First-principles data

Calculations on cubic Sc6Ni16Ge7 (space group Fm-3m) with r2SCAN yield a volume per atom of 13.3 A^3/atom.